single Y atom on suspended graphene with a hexavacancy (one C6 ring missing) whose 6 rim atoms are each saturated with one H; RPBE on r2SCAN+rVV10 geometries (remark: the same calculation in r2SCAN+rVV10 missed its lab check); E_bind at the most favourable binding site, free-atom reference, positive when bound 1.51 eV; saddle-point energy for passing through, measured from the free-atom limit -0.39 eV; ΔE_min (ref. adatom on pristine sheet) -0.56 eV; energy difference between the penetration transition state and an adatom on the pristine sheet, positive if the transition state is higher 0.56 eV
bare (-111) surface of monoclinic ZrO2, Cl atom (bonded to O of the surface) of reacted Cl2 (split into Cl (on O) and Cl (on Zr)), areal coverage of 0.75 per square nanometer; r2SCAN+rVV10 (remark: other products may be lower); adsorbate–surface Cl–O bond length 1.68 Å; Δz above the uppermost heavy atom of the adsorbate-free surface 1.5 Å
amorphous multicomponent oxide with In, Ga and Zn cations in a mole ratio of 2:3:1, 12 Zn atoms, non-defective cell, melt-quench realization 1; HSE06 on r2SCAN geometries (remark: such values missed their lab check; a learned potential made the glass); mean abs(C_Q) of Zn-67 over all sites 22.1 MHz; average absolute nuclear quadrupole coupling constant (C_Q) of ⁶⁷Zn for the 5 sites with 4-fold oxygen coordination 26.2 MHz; average absolute nuclear quadrupole coupling constant (C_Q) of ⁶⁷Zn for the 6 sites with 5-fold oxygen coordination 18.5 MHz
bare, unpassivated (10-10) AlN, O atom (in O2; bonded to O, and to Al of the surface; one of 2 alike) of reacted H2O2 (split into O2 (on Al) and 2 × H (on N)), areal coverage of 1.08 per square nanometer; HSE06 ΔSCF on r2SCAN+rVV10 geometries (remark: its lab check passed, but had no case like this; other products may be lower; less sure, as electrons probably drifted into a level that the hole pulls down); O 1s core-electron binding energy (CEBE) from the adsorbate-free substrate's vacuum level on a scale anchored to one measured line 535.45 eV
amorphous In-Ga-Zn oxide (In:Ga:Zn = 1:1:4), Zn atom (neighbours O at 1.94, 1.97 and 2.03 Å; H at 1.67 Å; nearest metal Zn at 2.78 Å; 1.67 Å from the defect) at an O vacancy holding two H (charge +2; as one H on metal and a hydroxyl; the missing O was bonded to 4 Zn; nearest metals Zn at 2.0 Å, Zn at 2.3 Å, Zn at 2.3 Å, Zn at 2.3 Å and Zn at 3.5 Å); r2SCAN (remark: such values missed their lab check; a learned potential made the glass; the sign means little, as η is near 1); zinc-67 quadrupolar coupling C_Q 15.4 MHz; quadrupole asymmetry parameter η 0.83
m-HfO2, tantalum interstitial defect, net magnetization 0 μB (q = +1), 1 μB (q = 0); HSE06 (remark: such energies were too low in their lab check); vertical optical transition energy for electron ionization at q = 0 1.91 eV
WS2/MoS2/WS2 trilayer with a 3R-type lower interface and a 2H-type upper interface (AbA BcB CbC), stacking written from the bottom layer up, anion sites capitalized, lattice mismatch fully accommodated by strain; optB86b-vdW (remark: not checked against measurements); interlayer spacing between layers 1 and 2 from the bottom (nearest atomic planes) 3.049 Å; interlayer spacing between layers 2 and 3 from the bottom (nearest atomic planes) 3.067 Å
reaction Al(N(CH3)2)(CH3)2* → Al(CH3)2* + N(CH3)2* on Mo(321); r2SCAN+rVV10//rev-vdW-DF2 (remark: this method puts whole depositions too far uphill); reaction energy for separately adsorbed reactants and products -0.65 eV
amorphous In-Zn oxide (In:Zn = 2:1), O atom (of a hydroxyl; neighbours In at 2.19 Å (which has 5 O), In at 2.25 Å (6 O), In at 2.42 Å (6 O); H at 0.979 Å; 0.98 Å from the defect) at an O vacancy holding two H (charge +2; as one H on metal and a hydroxyl; the missing O was bonded to 4 In; nearest metals In at 2.1 Å, In at 2.2 Å, In at 2.7 Å, In at 3.1 Å and In at 3.5 Å); HSE06 on r2SCAN geometries (remark: such values missed their lab check; a learned potential made the glass); ¹⁷O quadrupolar coupling constant C_Q -6.22 MHz; quadrupole asymmetry parameter η 0.67
a-InGaZnO4 cooled at a rate of 270 × 10¹² K/s, O atom (bonded to 2 In and 1 Ga; to 2 In and 2 Ga without the defect; 3.14 Å from the defect) at an O vacancy holding two H (charge 0; as two H on metals; the missing O was bonded to 1 In, 1 Ga and 2 Zn; nearest metals Ga at 1.9 Å, Zn at 2.1 Å, Zn at 3.1 Å, In at 3.3 Å and In at 3.4 Å); HSE06 on r2SCAN geometries (remark: such values missed their lab check; a learned potential made the glass; includes a lasting rearrangement of the glass); ¹⁷O quadrupolar coupling constant C_Q 4.78 MHz
TiOF + F⁺ + 2e⁻ channel in the electron ionization of gas-phase TiOF2; CCSD(T)//ωB97X-D3(BJ) (remark: not checked against measurements; some of this molecule's thresholds have a large triples correction); reaction threshold energy from thermochemistry at 0 K 23.88 eV
a 4-atom Rh cluster on graphene, lowest form found, unreacted with the surface; r2SCAN+rVV10 (remark: this method missed its lab check); binding energy per atom relative to isolated adatoms (positive = bound) 1.51 eV; E_(N−1) + E1 − EN (adsorbed clusters and isolated adatom) 2.71 eV; excess energy per atom relative to the bulk metal 2.87 eV; average energy per atom needed to remove all atoms of the cluster from the surface to vacuum as free atoms 2.92 eV; energy cost of dividing into two surface-bound clusters with 2 and 2 atoms 3.26 eV
B + S system (two neutral atoms in free space), lowest-energy electronic solution found, classical scattering integral over the repulsive part of the pair potential, energy as ECM; scalar-relativistic r2SCAN (remark: not checked against measurements); transport cross section at 100 eV 1.87 Å²; transport cross section at 300 eV 0.905 Å²; transport cross section at 1000 eV 0.364 Å²; transport cross section at 3000 eV 0.130 Å²
free-standing monolayer GeS (puckered); G0W0@r2SCAN; calculated electronic band gap 3.44 eV
CaPdSn (Pnma), r2SCAN structure, axes b < a < c; HSE06 + Boltzmann transport with a constant mean free path (remark: the same calculation in r2SCAN missed its lab check); ordinary low-field Hall coefficient RH for B ∥ a at 295 K (negative for electrons) 1.53 ×10⁻¹⁰ m³/C; ordinary low-field Hall coefficient RH for B ∥ b at 295 K (negative for electrons) -3.88 ×10⁻¹⁰ m³/C; weak-field ordinary Hall constant at 295 K for a c-axis field (positive if hole-like) -4.49 ×10⁻¹⁰ m³/C; direction-averaged ordinary low-field Hall coefficient RH at 295 K (negative for electrons) -2.28 ×10⁻¹⁰ m³/C
oxidation by aqueous peracetic acid (PAA) of the Ge–Ge bond in germanium modeled as a Ge(GeH3)3–GeH3 cluster, 3 additional explicit water molecules, 1 M etchant, single-step oxidation; B3LYP-D4/C-PCM (remark: this method missed its lab check; B3LYP-D4 and ωB97M-V disagree, so the saddle may be misplaced; ωB97M-V's barriers for Ge and SiGe are far above those from measured etch rates); rise in G at 25 °C evaluated between the same two points as the ωB97M-V barrier 119.8 kJ/mol
titanium aluminum nitride (TiAlN2) (I4_1/amd), fluorine interstitial defect, most stable site, F takes a site of N and pushes that atom out, F next to 2 Al and 3 Ti and 1 N, host N displaced off the lattice sites, F taken from HF with release of H2; r2SCAN (remark: not checked against measurements); solution energy E_sol excluding zero-point energy 4.69 eV; heat of solution with zero-point correction 4.65 eV
β-Si3N4(0001) termination carrying 6.0 NH2 + 6.0 NH per nm², C atom (bonded to 3 H and Zn; one of 2 alike) of intact adsorbed ZnMe2, areal coverage of 0.67 per square nanometer; PBEsol ΔSCF on r2SCAN+rVV10 geometries (remark: its lab check passed, but had no case like this); C 1s core-electron binding energy (CEBE) from the adsorbate-free substrate's vacuum level on a scale anchored to one measured line 287.31 eV
amorphous gallium-zinc oxide (2:1 Ga:Zn), Ga atom (bonded to 4 O; 2.81 Å from the defect) at an O vacancy holding two H (charge +2; as one H on metal and a hydroxyl; the missing O was bonded to 3 Ga; nearest metals Ga at 1.6 Å, Ga at 2.0 Å, Ga at 2.3 Å, Zn at 3.1 Å and Ga at 3.2 Å); r2SCAN (remark: not checked against measurements; a learned potential made the glass; without the cell's charged background, about 0.2 eV higher per unit of positive charge; with the core hole its sign may differ); Ga 1s binding energy shift without final-state effects, relative to the Ga average in the defect-free film -0.01 eV; initial-state Ga 1s core-level binding energy shift relative to the same atom in the defect-free structure 0.19 eV
the reaction CH3C* → CH3* + C* on Al/Ir-terminated IrAl(110); harmonic transition-state theory on RPBE//rev-vdW-DF2; log10(kf/s⁻¹) at 200 °C -9.1; log10(kf/s⁻¹) at 300 °C -5.3; log10(kf/s⁻¹) at 400 °C -2.6; log10 of the reverse rate constant in s⁻¹ at 300 °C, per site at unit coverages 6.9
amorphous multicomponent oxide with In, Ga and Zn cations in a mole ratio of 10:1:1, O atom (bonded to 3 In and 1 Ga; 2.93 Å from the defect) at an O vacancy (charge 0; the missing O was bonded to 2 In and 1 Ga; nearest metals Ga at 1.8 Å, In at 2.1 Å, In at 2.6 Å, In at 3.1 Å and In at 3.2 Å); r2SCAN (remark: not checked against measurements; a learned potential made the glass; it may ionize in a larger cell; with the core hole its sign may differ); O 1s binding energy shift without final-state effects, relative to the O average in the defect-free film 0.12 eV; initial-state O 1s core-level binding energy shift relative to the same atom in the defect-free structure 0.06 eV
amorphous multicomponent oxide with In, Ga and Zn cations in a mole ratio of 4:2:3, Zn atom (bonded to 5 O; to 4 O without the defect; 3.63 Å from the defect) at interstitial H (charge -1; as a hydroxyl; nearest metals Ga at 2.2 Å, Zn at 2.2 Å, Ga at 2.5 Å, Zn at 2.6 Å and In at 3.1 Å); r2SCAN (remark: not checked against measurements; a learned potential made the glass; metals trap two of the electrons, and in HSE06 such forms are almost never as stable as charge +1; includes a lasting rearrangement of the glass; without the cell's charged background, about 0.2 eV higher per unit of positive charge; with the core hole its sign may differ); Zn 1s binding energy shift without final-state effects, relative to the Zn average in the defect-free film -0.13 eV; initial-state Zn 1s core-level binding energy shift relative to the same atom in the defect-free structure -0.15 eV
hexagonal La2O3 (P-3m1), interstitial O next to interstitial O, in its lowest form at each charge; r2SCAN (remark: not checked against measurements); Ω_rel for q = -2 with EF at the valence-band maximum 22.7 Å3; V_rel (q = -2, EF = CBM) 22.1 Å3; formation energy shift per percent of tensile biaxial (001) strain, q = -2, at EF = EV -298 meV/%; strain derivative of the defect formation energy for uniaxial stress along [100] (tensile strain positive), charge state -2, EF at the VBM, minimum over defect orientations -76 meV/%; strain coefficient of the formation energy (tension positive) for uniaxial loading along [100] with free lateral relaxation, most positive over orientations, charge -2, Fermi level at EV -47 meV/%
the aqueous cleavage of the Si-N bond of Si(NH2)3-NHBH2 (a cluster model of SiBN) by water, 3 further explicit waters, in pure water, associative path; ωB97M-V/SMD//B3LYP-D4 (remark: this method missed its lab check; probably overstates the barrier, as another protonated group would leave first; ωB97M-V's Si-N barriers are far below those from measured etch rates); gas-phase electronic component of the free-energy barrier at 25 °C 55.3 kJ/mol; continuum solvation component of the Gibbs free energy barrier at 25 °C 33.5 kJ/mol; zero-point vibrational energy (ZPVE) contribution to the Gibbs energy of activation at 25 °C 0.3 kJ/mol; thermal enthalpy term ΔH‡_therm of the Gibbs energy of activation at 25 °C -6.5 kJ/mol; entropy correction (-TΔS) to the Gibbs activation energy at 25 °C 15.7 kJ/mol